DFT results

Formula & Case & Functional & Remark & Result \\
\hline
amorphous In-Ga-Zn oxide (In:Ga:Zn = 3:1:2) & In atom (with a share of the trapped electrons; neighbours O at 2.18, 2.21, 2.27, 2.29 and 2.33 Å; nearest metal In at 2.88 Å; 3.69 Å from the defect) at interstitial H (charge -1; as a hydroxyl; nearest metals Zn at 2.3 Å, Zn at 2.5 Å, In at 2.8 Å, In at 2.8 Å and Zn at 2.9 Å) & r2SCAN & such values missed their lab check, which had only other elements; a learned potential made the glass; it may ionize in a larger cell; metals trap two of the electrons, and in HSE06 such forms are almost never as stable as charge +1 & nuclear quadrupole interaction constant C_Q(¹¹⁵In) -99 MHz; η (EFG) 0.04 \\
amorphous In-Ga-Zn-O (In:Ga:Zn = 10:1:1) & In atom (bonded to 6 O at 2.07 to 2.58 Å), no defects, quench #2 & r²SCAN with semicore states & such values missed their lab check, which had only other elements; a learned potential made the glass & nuclear quadrupole interaction constant C_Q(¹¹⁵In) 311 MHz \\
amorphous In-Ga-Zn oxide (In:Ga:Zn = 1:3:2) & In atom (bonded to 5 O; 3.58 Å from the defect) at interstitial H (charge -1; as H on metal; nearest metals Zn at 1.7 Å, In at 1.8 Å, Ga at 2.8 Å, In at 3.2 Å and Zn at 3.2 Å) & r2SCAN & such values missed their lab check, which had only other elements; a learned potential made the glass; the structure isn't a minimum in HSE06; usually not the lowest form at this charge & nuclear quadrupole interaction constant C_Q(¹¹⁵In) 149 MHz; η (EFG) 0.81 \\
amorphous In2O3 & In atom (neighbours O at 2.07, 2.10, 2.18, 2.20, 2.35 and 2.49 Å; nearest metal In at 2.94 Å; 3.03 Å from the defect) at interstitial H (charge +1; as a hydroxyl; nearest metals In at 2.6 Å, In at 2.6 Å, In at 2.9 Å, In at 3.0 Å and In at 3.2 Å) & HSE06 on r²SCAN geometries & such values missed their lab check, which had only other elements; a learned potential made the glass & nuclear quadrupole interaction constant C_Q(¹¹⁵In) -290 MHz; η (EFG) 0.54 \\
amorphous In-Ga-Zn-O (In:Ga:Zn = 1:1:4) & In atom (neighbours O at 2.08, 2.13, 2.14, 2.16 and 2.62 Å; nearest metal Zn at 3.02 Å; 2.49 Å from the defect) at interstitial H (charge +1; as a hydroxyl; nearest metals Zn at 2.3 Å, Zn at 2.4 Å, Zn at 2.4 Å, In at 2.5 Å and Zn at 2.6 Å) & HSE06 on r²SCAN geometries & such values missed their lab check, which had only other elements; a learned potential made the glass; includes a lasting rearrangement of the glass & nuclear quadrupole interaction constant C_Q(¹¹⁵In) -228 MHz; η (EFG) 0.73 \\
amorphous In-Zn-O with In:Zn = 2:1 & In atom (bonded to 5 O; 3.84 Å from the defect) at an O vacancy holding one H (charge -1; as H on metal; the missing O was bonded to 3 In and 1 Zn; nearest metals In at 1.8 Å, In at 2.0 Å, Zn at 2.1 Å, In at 3.2 Å and In at 3.4 Å) & HSE06 on r²SCAN geometries & such values missed their lab check, which had only other elements; a learned potential made the glass; it may ionize in a larger cell; metals trap two of the electrons, and in HSE06 such forms are almost never as stable as charge +1; includes a lasting rearrangement of the glass & nuclear quadrupole interaction constant C_Q(¹¹⁵In) 177 MHz \\
amorphous In-Ga-O with In:Ga = 1:2 & In atom (bonded to 5 O at 2.05 to 2.20 Å), no defects, quench #2 & HSE06 on r²SCAN geometries & such values missed their lab check, which had only other elements; a learned potential made the glass & nuclear quadrupole interaction constant C_Q(¹¹⁵In) -264 MHz \\
amorphous-phase InGaZnO4 & In atom (bonded to 5 O; 3.55 Å from the defect) at interstitial H (charge -1; as H on metal; nearest metals Zn at 1.7 Å, In at 1.9 Å, Zn at 2.6 Å, Zn at 3.4 Å and Ga at 3.4 Å) & HSE06 on r²SCAN geometries & such values missed their lab check, which had only other elements; a learned potential made the glass; usually not the lowest form at this charge & nuclear quadrupole interaction constant C_Q(¹¹⁵In) 129 MHz \\
amorphous In-Ga-Zn oxide (In:Ga:Zn = 2:1:2) & In atom (bonded to 5 O at 2.04 to 2.30 Å), defect-free, quenched sample 2 & r²SCAN with semicore states & such values missed their lab check, which had only other elements; a learned potential made the glass & nuclear quadrupole interaction constant C_Q(¹¹⁵In) -274 MHz \\
amorphous In-Ga oxide (In:Ga = 1:5) & In atom (bonded to 6 O; 2.47 Å from the defect) at interstitial H (charge -1; as H on metal; nearest metals Ga at 1.6 Å, In at 2.5 Å, Ga at 3.0 Å, Ga at 3.2 Å and Ga at 3.5 Å) & HSE06 on r²SCAN geometries & such values missed their lab check, which had only other elements; a learned potential made the glass; usually not the lowest form at this charge & nuclear quadrupole interaction constant C_Q(¹¹⁵In) 117 MHz \\
amorphous In-Ga-Zn-O (In:Ga:Zn = 3:2:1) & In atom (bonded to 5 O at 2.05 to 2.29 Å), no defects, quench #1 & HSE06 on r²SCAN geometries & such values missed their lab check, which had only other elements; a learned potential made the glass & nuclear quadrupole interaction constant C_Q(¹¹⁵In) 212 MHz \\
amorphous In-Zn-O with In:Zn = 1:1 & In atom (bonded to 5 O; to 4 O without the defect; 2.63 Å from the defect) at interstitial H (charge -1; as a hydroxyl; nearest metals In at 2.6 Å, In at 2.7 Å, In at 2.7 Å, Zn at 2.9 Å and Zn at 3.1 Å) & LAK on r²SCAN geometries & such values missed their lab check, which had only other elements; a learned potential made the glass; metals trap two of the electrons, and in HSE06 such forms are almost never as stable as charge +1; includes a lasting rearrangement of the glass & nuclear quadrupole interaction constant C_Q(¹¹⁵In) -286 MHz \\
amorphous In-Ga-Zn-O (In:Ga:Zn = 4:2:3) & In atom (bonded to 6 O; 3.69 Å from the defect) at an O vacancy (charge 0; the missing O was bonded to 2 In and 1 Ga; nearest metals Ga at 1.4 Å, In at 1.8 Å, In at 2.3 Å, Zn at 2.7 Å and Zn at 3.4 Å) & r2SCAN & such values missed their lab check, which had only other elements; a learned potential made the glass & nuclear quadrupole interaction constant C_Q(¹¹⁵In) -136 MHz; η (EFG) 0.50 \\
amorphous In-Ga oxide (In:Ga = 3:1) & In atom (with a share of the trapped electrons; neighbours O at 2.19, 2.20, 2.25, 2.27 and 2.29 Å; nearest metal In at 3.04 Å; 1.97 Å from the defect) at an O vacancy (charge 0; the missing O was bonded to 3 In; nearest metals In at 1.7 Å, In at 2.0 Å, In at 2.1 Å, In at 3.7 Å and In at 3.7 Å) & HSE06 on r²SCAN geometries & such values missed their lab check, which had only other elements; a learned potential made the glass; the structure isn't a minimum in HSE06; it may ionize in a larger cell & nuclear quadrupole interaction constant C_Q(¹¹⁵In) 121 MHz; η (EFG) 0.72 \\
amorphous In-Ga-Zn oxide (In:Ga:Zn = 4:1:1) & In atom (bonded to 6 O at 2.08 to 2.37 Å), defect-free, quenched sample 2 & r²SCAN with semicore states & such values missed their lab check, which had only other elements; a learned potential made the glass; the sign means little, as η is near 1 & nuclear quadrupole interaction constant C_Q(¹¹⁵In) 261 MHz \\
amorphous In-Ga-Zn oxide (In:Ga:Zn = 5:1:3) & In atom (bonded to 5 O; 3.90 Å from the defect) at interstitial H (charge +1; as a hydroxyl; nearest metals Zn at 2.4 Å, In at 2.7 Å, In at 2.9 Å, In at 2.9 Å and In at 2.9 Å) & r2SCAN & such values missed their lab check, which had only other elements; a learned potential made the glass; includes a lasting rearrangement of the glass & nuclear quadrupole interaction constant C_Q(¹¹⁵In) -302 MHz; η (EFG) 0.12 \\
amorphous In-Ga-O with In:Ga = 1:1 & In atom (with a share of the trapped electrons; neighbours O at 2.10, 2.20, 2.23 and 2.45 Å; nearest metal In at 2.93 Å; 1.74 Å from the defect) at an O vacancy holding one H (charge -1; as H on metal; the missing O was bonded to 3 In; nearest metals In at 1.7 Å, In at 1.9 Å, In at 2.4 Å, Ga at 3.4 Å and In at 3.4 Å) & r2SCAN & such values missed their lab check, which had only other elements; a learned potential made the glass; metals trap two of the electrons, and in HSE06 such forms are almost never as stable as charge +1 & nuclear quadrupole interaction constant C_Q(¹¹⁵In) 299 MHz; η (EFG) 0.13 \\
amorphous In-Ga-Zn oxide (In:Ga:Zn = 2:1:1) & In atom (bonded to 5 O; 2.79 Å from the defect) at interstitial H (charge -1; as a hydroxyl; nearest metals Zn at 2.5 Å, Zn at 2.6 Å, In at 2.6 Å, In at 2.8 Å and Ga at 2.8 Å) & r2SCAN & such values missed their lab check, which had only other elements; a learned potential made the glass; metals trap two of the electrons, and in HSE06 such forms are almost never as stable as charge +1; includes a lasting rearrangement of the glass & nuclear quadrupole interaction constant C_Q(¹¹⁵In) 252 MHz; η (EFG) 0.70 \\
amorphous In-Ga-Zn oxide (In:Ga:Zn = 5:1:6) & In atom (bonded to 5 O; 2.72 Å from the defect) at an O vacancy (charge +2; the missing O was bonded to 2 In and 2 Zn; nearest metals Zn at 2.0 Å, Zn at 2.4 Å, In at 2.4 Å, In at 2.7 Å and Zn at 3.0 Å) & r2SCAN & such values missed their lab check, which had only other elements; a learned potential made the glass & nuclear quadrupole interaction constant C_Q(¹¹⁵In) 331 MHz; η (EFG) 0.89 \\
amorphous In-Zn oxide (In:Zn = 1:3) & In atom (bonded to 6 O; 3.61 Å from the defect) at an O vacancy holding one H (charge -1; as H on metal; the missing O was bonded to 1 In and 3 Zn; nearest metals Zn at 1.5 Å, Zn at 1.7 Å, Zn at 1.8 Å, Zn at 2.6 Å and Zn at 2.9 Å) & LAK on r²SCAN geometries & such values missed their lab check, which had only other elements; a learned potential made the glass; metals trap two of the electrons, and in HSE06 such forms are almost never as stable as charge +1 & nuclear quadrupole interaction constant C_Q(¹¹⁵In) 143 MHz \\
amorphous In-Ga-Zn-O (In:Ga:Zn = 2:3:1) & In atom (bonded to 5 O; to 6 O without the defect; 2.33 Å from the defect) at an O vacancy (charge 0; the missing O was bonded to 2 In and 1 Ga; nearest metals In at 2.2 Å, In at 2.3 Å, Ga at 2.9 Å, In at 3.0 Å and Zn at 3.4 Å) & HSE06 on r²SCAN geometries & such values missed their lab check, which had only other elements; a learned potential made the glass; it may ionize in a larger cell; the sign means little, as η is near 1 & nuclear quadrupole interaction constant C_Q(¹¹⁵In) 387 MHz \\
amorphous In-Ga-Zn-O (In:Ga:Zn = 3:1:1) & In atom (bonded to 6 O; 3.67 Å from the defect) at an O vacancy holding one H (charge -1; as H on metal; the missing O was bonded to 3 In and 1 Ga; nearest metals Ga at 1.7 Å, In at 2.4 Å, In at 2.6 Å, In at 2.9 Å and In at 3.4 Å) & HSE06 on r²SCAN geometries & such values missed their lab check, which had only other elements; a learned potential made the glass; it may ionize in a larger cell; metals trap two of the electrons, and in HSE06 such forms are almost never as stable as charge +1; includes a lasting rearrangement of the glass & nuclear quadrupole interaction constant C_Q(¹¹⁵In) 163 MHz \\
amorphous In-Zn-O with In:Zn = 1:5 & In atom (bonded to 6 O; 3.80 Å from the defect) at an O vacancy (charge 0; the missing O was bonded to 4 Zn; nearest metals Zn at 1.5 Å, Zn at 1.8 Å, Zn at 2.0 Å, Zn at 2.4 Å and Zn at 3.2 Å) & r2SCAN & such values missed their lab check, which had only other elements; a learned potential made the glass & nuclear quadrupole interaction constant C_Q(¹¹⁵In) -182 MHz; η (EFG) 0.82 \\